At the EAM (force field) level, WTaPd4 in P4/mmm, No. 123 (remark: doubtful: it relaxed to a cell whose proportions differ from the given one's by over 8%) shows an elastic constant C11 of 262.0 GPa, an elastic constant C12 of 71.09 GPa, an elastic constant C13 of 128.9 GPa, an elastic constant C33 of 185.9 GPa and an elastic constant C44 of 49.92 GPa.
At the DFT-PBEsol level, InSi in Cmcm, No. 63 (remark: doubtful) shows a mean Fermi velocity of 10.43 10⁵ m/s.
At the SevenNet-l3i5 (machine-learned potential) level, B4NAs2Bi in I-4, No. 82 shows an elastic constant C44 of 94.89 GPa, a Poisson's ratio (Hill average) of 0.284, a longitudinal speed of sound in a polycrystal of 5.882 km/s, a transverse speed of sound in a polycrystal of 3.233 km/s and an elastic Debye temperature of 448.0 K.
At the MACE-MPA-0 (machine-learned potential) level, Ti4Cd3Hg in I4/mmm, No. 139 shows an elastic constant C44 of 74.53 GPa, a Poisson's ratio (Hill average) of 0.317, a longitudinal speed of sound in a polycrystal of 4.268 km/s, a transverse speed of sound in a polycrystal of 2.210 km/s and an elastic Debye temperature of 277.8 K.
At the PET-OMat-S (machine-learned potential) level, La2Zn3NiAl2 in P3m1 shows a lowest optical phonon at the zone centre (negative if imaginary) of 70.03 cm⁻¹.
At the MACE-MPA-0 (machine-learned potential) level, CdZn2WAs4 in I-42m, No. 121 shows a formation energy of 0.07 eV per atom.
At the SevenNet-0 (machine-learned potential) level, CsKGa2Pb2 in P4mm, No. 99 shows a volume of 36.5 Å³ per atom.
According to DFT-HSE06, h-TiAl2 has a density of states within about 0.2 eV of the Fermi level of 0.290 states/eV per atom.